DFT results

Within r2SCAN, KGd2CuMo4O16 (space group C2/c) is found to have an electron effective mass of 4.60 electron masses.

Within r2SCAN+rVV10, C₁₁H₁₇NO₅ (space group P2₁, monoclinic) is found to have an electron effective mass of 22.00 electron masses.

Within r2SCAN+U, Li1 Mn2 O6 Sb1 (space group R3, rhombohedral) is found to have an electron effective mass of 2.20 electron masses.

Within r2SCAN+rVV10, C₉H₇NO₂ (space group P2₁, monoclinic) is found to have an electron effective mass of 5.20 electron masses.

Ca5 Co2 O12 Sc2 (space group C2, monoclinic) was studied in r2SCAN+U, where its electron effective mass equals 34.00 electron masses.

Within r2SCAN+U, NiMnTeO6 (space group P42nm) is found to have an electron effective mass of 0.67 electron masses.

Within r2SCAN+U, Cu1 Mn1 Na2 O4 (space group P2/m, monoclinic) is found to have an electron effective mass of 2.60 electron masses.

Within r2SCAN+rVV10, Ag1 Cs2 I6 La1 (space group P3̄m1, trigonal) is found to have an electron effective mass of 0.84 electron masses.

Within r2SCAN+rVV10, At6 V1 Zr1 (space group P3̄1m, trigonal) is found to have an electron effective mass of 1.60 electron masses.

Ag1 Br4 Cs1 Mn1 (space group P2₁/m, monoclinic) was studied in r2SCAN+U+rVV10, where its electron effective mass equals 0.39 electron masses.

K1 Ni2 S3 (space group R3̄m, rhombohedral) was studied in r2SCAN, where its electron effective mass equals 0.52 electron masses.

Within r2SCAN, Ca1 F3 K1 (space group Pnma, orthorhombic) is found to have an electron effective mass of 0.57 electron masses.

Within r2SCAN+rVV10, Cs3Nb2S11 (space group P21/c) is found to have an electron effective mass of 6.50 electron masses.

Cs2 Te6 U1 Y2 (space group C2/m, monoclinic) was studied in r2SCAN+rVV10, where its electron effective mass equals 5.20 electron masses.

Ba3 Ca1 O9 Tc2 (space group P3̄m1, trigonal) was studied in r2SCAN, where its electron effective mass equals 1.80 electron masses.

Mo2 O8 Zr1 (space group P3̄m1, trigonal) was studied in r2SCAN, where its electron effective mass equals 0.96 electron masses.

Within r2SCAN, Ag3 As3 In2 O12 (space group C2/c, monoclinic) is found to have an electron effective mass of 0.32 electron masses.

Ca1 Rb2 S4 U1 (space group P2/m, monoclinic) was studied in r2SCAN+rVV10, where its electron effective mass equals 3.30 electron masses.

C₅H₄N₂O₂ (space group Pnma, orthorhombic) was studied in r2SCAN+rVV10, where its electron effective mass equals 2.10 electron masses.

Br6 O1 Sr4 (space group P6₃mc, hexagonal) was studied in r2SCAN+rVV10, where its electron effective mass equals 0.32 electron masses.

Cs1 O8 Se2 Y1 (space group P3̄, trigonal) was studied in r2SCAN, where its electron effective mass equals 0.65 electron masses.

Li1 Np1 S1 Se1 (space group R3m, rhombohedral) was studied in r2SCAN, where its electron effective mass equals 0.31 electron masses.

Ce1 Cs4 La3 S8 (space group R3̄m, rhombohedral) was studied in r2SCAN+rVV10, where its electron effective mass equals 0.64 electron masses.

Mn1 N2 O2 (space group P2₁/m, monoclinic) was studied in r2SCAN+rVV10, where its electron effective mass equals 10.00 electron masses.

Br1 F2 Fr1 (space group R3̄m, rhombohedral) was studied in r2SCAN, where its electron effective mass equals 1.20 electron masses.

Within r2SCAN+rVV10, Br5 Cs2 Rh1 (space group I4mm, tetragonal) is found to have an electron effective mass of 1.10 electron masses.

MgP2 (space group P21/c) was studied in r2SCAN, where its electron effective mass equals 0.43 electron masses.

Br6 K5 Li1 (space group C2/m, monoclinic) was studied in r2SCAN+rVV10, where its electron effective mass equals 0.39 electron masses.

Na2PtC2 (space group P-3m1) was studied in r2SCAN, where its electron effective mass equals 0.17 electron masses.

Within r2SCAN+rVV10, C₃H₅N₉O₃ (space group P2₁, monoclinic) is found to have an electron effective mass of 9.10 electron masses.

Within r2SCAN, Sr4BiO7 (space group P21) is found to have an electron effective mass of 9.30 electron masses.

Fr1 Li3 Te2 (space group C2/m, monoclinic) was studied in r2SCAN+rVV10, where its electron effective mass equals 0.56 electron masses.